DFT results

When Pb₂SnSTe₂ (P3̄m1, No. 164) is calculated with r²SCAN0, the calculated E_g (direct) is 1.334 eV.
We ran PBEsol on Ag₆InSn (P6̄m2, No. 187) and found that its density of states N(E) averaged over approximately E_F ± 0.2 eV is 0.296 states/eV per atom, its Voigt–Reuss–Hill shear modulus is 31.68 GPa, its modulus of elasticity (Hill average) is 86.17 GPa, its second-order elastic constant C11 is 137.8 GPa, its second-order elastic constant C12 is 86.81 GPa and its second-order elastic constant C13 is 77.55 GPa.
When PtPdNi2Si2 (P3m1) is calculated with AM05 (remark: doubtful: it relaxed to a cell whose proportions differ from the given one's by over 8%), the density of states N(E) averaged over approximately E_F ± 0.2 eV is 0.500 states/eV per atom.
When Sn₂TiSe₄Te₂ (C2/m, No. 12) is calculated with r²SCAN+D3(BJ), the density of states N(E) averaged over approximately E_F ± 0.2 eV is 0.316 states/eV per atom.
We ran PBEsol on WV₂C₃ (Amm2, No. 38) and found that its average volume per atom is 9.5 Å^3/atom.
When BaSrMgAs₂ (Cmc2₁, No. 36) is calculated with GLLB-SC, the hole eff. mass (directional harmonic avg.) is 0.654 m₀.
When B₂NP (P4̄m2, No. 115) (+3% biaxial strain in the (110) plane, other dimensions held) is calculated with PBEsol, the strain energy E_s is 26.89 meV atom⁻¹ and the half-trace of the in-plane stress tensor (compression negative) is 15.98 GPa.
We ran HSE06 on Ga₂Al₅P₄Sb₃ (R3m, No. 160) and found that its calculated E_g (direct) is 0.514 eV and its hole eff. mass (directional harmonic avg.) is 0.235 m₀.